Computed values

## Mo6PZn [Pm-3]
r2SCAN meta-GGA results
shear modulus: 127 GPa
Young's modulus E: 327 GPa

## O13Sr5V3 [P6_3/m]
r2SCAN meta-GGA results
shear modulus: 32 GPa
Young's modulus E: 84 GPa

## Hg2O7Ta2 pyrochlore
r2SCAN meta-GGA results
shear modulus: 82 GPa
Young's modulus E: 214 GPa

## Ge2STe [P2_1/c]
r2SCAN+rVV10 results
shear modulus: 15 GPa
Young's modulus E: 38 GPa

## Cu3Au-type Pt3Sn
DFT-LDA results
shear modulus: 69 GPa
Young's modulus E: 190 GPa

## BCLi [P6_3/mmc]
r2SCAN meta-GGA results
shear modulus: 140 GPa
Young's modulus E: 324 GPa

## As3B14P11 [P-4m2]
r2SCAN+rVV10 results
shear modulus: 165 GPa
Young's modulus E: 372 GPa

## AlN4NaSi2 [Pc]
r2SCAN+rVV10 results
shear modulus: 112 GPa
Young's modulus E: 282 GPa

## Hf7O16Pb [P1]
r2SCAN meta-GGA results
shear modulus: 108 GPa
Young's modulus E: 273 GPa

## Hf9N24Ta7 [P2]
r2SCAN meta-GGA results
shear modulus: 121 GPa
Young's modulus E: 312 GPa

## Er4Ge6Mg7 [C2/m]
r2SCAN meta-GGA results
shear modulus: 47 GPa
Young's modulus E: 115 GPa

## LiMnPd14S16 [Cm]
r2SCAN meta-GGA results
shear modulus: 29 GPa
Young's modulus E: 80 GPa

## Cr3Mg2N5 [R-3m]
r2SCAN meta-GGA results
shear modulus: 152 GPa
Young's modulus E: 373 GPa

## LiMg2Pt [Fm-3m]
r2SCAN meta-GGA results
shear modulus: 37 GPa
Young's modulus E: 97 GPa

## FeNiSi4 [P4/mmm]
r2SCAN meta-GGA results
shear modulus: 72 GPa
Young's modulus E: 191 GPa

## BNi4Tb [P6/mmm]
r2SCAN meta-GGA results
shear modulus: 84 GPa
Young's modulus E: 217 GPa

## LaN2 [C2/c]
r2SCAN meta-GGA results
shear modulus: 44 GPa
Young's modulus E: 117 GPa

## Cl6Na2V [P-3]
r2SCAN+rVV10 results
shear modulus: 6 GPa
Young's modulus E: 16 GPa

## Ir2PtSn3 [P63/mcm]
r2SCAN meta-GGA results
shear modulus: 58 GPa
Young's modulus E: 156 GPa

## B18CsN6O6Ti18 [P-62m]
r2SCAN+rVV10 results
shear modulus: 76 GPa
Young's modulus E: 195 GPa

## AsSSc2 [R-3m]
r2SCAN meta-GGA results
shear modulus: 66 GPa
Young's modulus E: 160 GPa

## O4RuTa [I4_1md]
r2SCAN meta-GGA results
shear modulus: 99 GPa
Young's modulus E: 264 GPa

## C6FeMn2N6 [P-31m]
r2SCAN meta-GGA results
shear modulus: 31 GPa
Young's modulus E: 82 GPa

## PdBi3 [Im-3]
r2SCAN meta-GGA results
shear modulus: 21 GPa
Young's modulus E: 58 GPa

## AgIn(CO3)2 [P63/m]
r2SCAN+rVV10 results
shear modulus: 24 GPa
Young's modulus E: 67 GPa

## Si4Ti3Zr2 [Pnma]
r2SCAN meta-GGA results
shear modulus: 109 GPa
Young's modulus E: 263 GPa

## Hf12CdPbGe4C6 [P-6]
r2SCAN meta-GGA results
shear modulus: 98 GPa
Young's modulus E: 242 GPa

## Cu2O11Ta4 [C2/c]
r2SCAN+U results
shear modulus: 48 GPa
Young's modulus E: 134 GPa

## Zn2In3Sn2N7 [P3]
r2SCAN+rVV10 results
shear modulus: 59 GPa
Young's modulus E: 155 GPa

## Al8Au3 [Cmmm]
r2SCAN meta-GGA results
shear modulus: 31 GPa
Young's modulus E: 85 GPa

## Br2CY2 [P-3m1]
r2SCAN+D4 results
shear modulus: 21 GPa
Young's modulus E: 53 GPa

## Mn4Se8Sn [F-43m]
r2SCAN meta-GGA results
shear modulus: 17 GPa
Young's modulus E: 45 GPa